MnCo<sub>2</sub>Al<sub>4</sub> (space group R-3m, rhombohedral) was studied in GGA-PBEsol, where its largest spin polarisation along any direction of a current that phonons alone scatter equals 0.00 %, its size of the mean spin polarisation of a current that phonons alone scatter equals 0.00 % and its phonon-limited resistivity at 300 K along the best direction equals 10.93 μΩ cm.
Within GGA-PBEsol, L12 MnZn<sub>3</sub> is found to have a largest spin polarisation along any direction of a current that phonons alone scatter of 0.00 %, a size of the mean spin polarisation of a current that phonons alone scatter of 0.00 % and a phonon-limited resistivity at 300 K along the best direction of 15.58 μΩ cm.
Within GGA-PBEsol, FeSn<sub>2</sub> (iron distannide) (space group I4/mcm, tetragonal) is found to have a largest spin polarisation along any direction of a current that phonons alone scatter of 0.00 %, a size of the mean spin polarisation of a current that phonons alone scatter of 0.00 % and a phonon-limited resistivity at 300 K along the best direction of 32.32 μΩ cm.
Within GGA-PBEsol, GdZn<sub>2</sub> (space group Fd-3m, cubic) is found to have a largest spin polarisation along any direction of a current that phonons alone scatter of 0.00 %, a size of the mean spin polarisation of a current that phonons alone scatter of 0.00 % and a phonon-limited resistivity at 300 K along the best direction of 46.52 μΩ cm.
Within GGA-PBEsol, Mn<sub>2</sub>RhGe<sub>3</sub> (space group Cmmm, orthorhombic) is found to have a largest spin polarisation along any direction of a current that phonons alone scatter of 0.00 %, a size of the mean spin polarisation of a current that phonons alone scatter of 0.00 % and a phonon-limited resistivity at 300 K along the best direction of 24.32 μΩ cm.
MnAu<sub>5</sub> (space group Pmmn, orthorhombic) was studied in GGA-PBEsol, where its largest spin polarisation along any direction of a current that phonons alone scatter equals 0.00 %, its size of the mean spin polarisation of a current that phonons alone scatter equals 0.00 % and its phonon-limited resistivity at 300 K along the best direction equals 12.48 μΩ cm.
Mn<sub>2</sub>Ga<sub>3</sub> (space group P4/m, tetragonal) was studied in GGA-PBEsol, where its largest spin polarisation along any direction of a current that phonons alone scatter equals 0.00 %, its size of the mean spin polarisation of a current that phonons alone scatter equals 0.00 % and its phonon-limited resistivity at 300 K along the best direction equals 115.52 μΩ cm.
Within GGA-PBEsol, Mg<sub>2</sub>MnPd<sub>5</sub> (space group Pbam, orthorhombic) is found to have a largest spin polarisation along any direction of a current that phonons alone scatter of 7 %, a size of the mean spin polarisation of a current that phonons alone scatter of 1 % and a phonon-limited resistivity at 300 K along the best direction of 8.54 μΩ cm.